Calculated properties

- Ge(111), with one F on each top Ge atom, etch step (*Ge)GeF3 + HCl(g) → *GeH + GeClF3(g) (HCl breaking the last Ge-Ge back bond; once the site has reacted with 2 F2), 1.25 nm² cell: HSE06-D3(BJ)//r2SCAN+rVV10 (remark: not checked against measurements; a better way to the gas may need less; an adsorbed atom starts beneath the surface; other bonds change too) desorption energy of the volatile product 0.53 eV
- β-phase Si$_{3}$N$_{4}$ (0001) surface functionalized with fluorine at 6.0 atoms/nm² and NH at 6.0 groups/nm², etch step (*N)2(*NH)SiF + HF(g) + H2O(g) → (*N)(*NH)SiF2 + *NH + H2O(g) (HF breaking the Si-N back bond (to *N), with H2O as the proton's relay), in-plane cell area of 1.50 nm²: HSE06-D3(BJ)//r2SCAN+rVV10 (remark: not checked against measurements; a better way to the gas may need less) desorption energy E$_{des}$ of the volatile product 0.42 eV
- amorphous SiO$_{2}$ with 4.1 F/nm², etch step (*O)SiF3 + Cl2(g) → *OCl + SiClF3(g) (Cl2 breaking the last Si-O back bond; once the site has reacted with 2 HF), site with one Si atom initially bonded to three F (1.56, 1.57, 1.57 Å) and one O (1.60 Å), 1.45 nm² surface cell: r2SCAN+rVV10 (remark: not checked against measurements; a better way to the gas may need less; one patch of a glass that a learned potential made; one site of one small amorphous model; the surface is metastable, as it has a lower form) desorption energy of the volatile product 0.32 eV
- GaN(0001) with three Cl for every four top Ga atoms, ligand transfer Cl* + Hhfac → hfac* + HCl, which hands hfac to a top Ga atom (originally bonded to 3 N and 2 Cl), cell area 1.05 nm²: ωB97M-V//r2SCAN+rVV10 (remark: not checked against measurements; includes a rearrangement after desorption; other bonds change too; the polar slab has an unscreened field) desorption energy of the volatile product -0.08 eV